## (100) theta-aluminum(III) oxide surface (C2/m), d_slab = 11.6 Å
revPBE results
ionization energy: 6.81 eV

## tetragonal SrHfO3 (I4/mcm), (100) surface, 5.7 Å film
SevenNet-0 (machine-learned potential) results
specific surface energy: 0.96 J/m²

## WMoS4 (P-6m2), neutral Mo vacancy, 24-atom cell
DFT-r2SCAN results
remark: doubtful
cell spin magnetic moment: 1.937 μ_B
largest single-site spin moment (m_max): 0.272 μ_B

## (110) ordered Hf0.5Ti0.5N surface (P4/mmm), d_slab = 6.5 Å
DFT-PBE results
DOS near EF (about ±0.2 eV): 0.408 states/eV per atom